First-principles data

crystal & case & functional & remark & result \\
\hline
amorphous SiO$_2$ film surface with an areal OH density of 4.1/nm² & reaction O-H* + Ru(dmpd)2 → O-Ru(dmpd)* + Hdmpd (Ru(dmpd)2 = bis(2,4-dimethylpentadienyl)ruthenium) at a full inhibitor layer of (dimethylamino)trimethylsilane (bound by SiMe3(NMe2) + H* → SiC3H9* + C2H7N; 2.8 per nm²), less one molecule per cell,, cell footprint 1.45 nm², gas pressure set to 10 Pa & transition-state theory on r2SCAN+rVV10 & not checked against measurements; one patch of a glass that a learned potential made; the slab has a lower form; with estimated vibrations & Arrhenius activation energy E$_a$ with the adsorbed state as initial state, T = 250 °C 1.34 eV; log10 of the prefactor of the reaction from the adsorbed state in s⁻¹ at 250 °C 13.9; log10 of the rate constant from the adsorbed state in s⁻¹ at 250 °C 0.9; log10 of the back-reaction rate constant in s⁻¹ at 250 °C 8.8; log10 γ (γ = reaction probability per collision) at 250 °C -11.9 \\
amorphous Si3N4 with 4.3 NH2 and 4.3 NH per nm² & reaction N-H* + HfCp(OMe)3 → N-Hf(C5H5)(OMe)2* + MeOH (HfCp(OMe)3 = (cyclopentadienyl)trimethoxohafnium) at a full inhibitor layer of acetic acid (bound by AcOH + NH2* → C2H3O2* + NH3; 4.3 per nm²), 1.16 nm² cell, gas at 10 Pa & transition-state theory on HSE06-D3(BJ)//r2SCAN+rVV10 & not checked against measurements; its edge-sharing tetrahedra may be unusually reactive; one patch of a glass that a learned potential made; the slab has a lower form; with estimated vibrations & Arrhenius activation energy E$_a$ with the adsorbed state as initial state, T = 250 °C 1.48 eV; log10 of the rate constant from the adsorbed state in s⁻¹ at 250 °C -1.2; log10 of the back-reaction rate constant in s⁻¹ at 250 °C 10.0; log10 γ (γ = reaction probability per collision) at 250 °C -18.8 \\
amorphous Al$_2$O$_3$ film surface with an areal OH density of 7.2/nm² & reaction Mo(C6H6)2 → Mo(C6H6)* + C6H6 at a full inhibitor layer of (dimethylamino)trimethylsilane (bound by SiMe3(NMe2) + H* → SiC3H9* + C2H7N; 2.7 per nm²), less one molecule per cell,, cell footprint 1.11 nm², gas pressure set to 10 Pa & transition-state theory on r2SCAN+rVV10 & not checked against measurements; from a constrained structure, not a true saddle; one patch of a glass that a learned potential made; the slab has a lower form; the true top may be higher; with estimated vibrations & Arrhenius activation energy E$_a$ with the adsorbed state as initial state, T = 250 °C 1.38 eV; log10 of the prefactor of the reaction from the adsorbed state in s⁻¹ at 250 °C 13.5; log10 of the rate constant from the adsorbed state in s⁻¹ at 250 °C 0.1 \\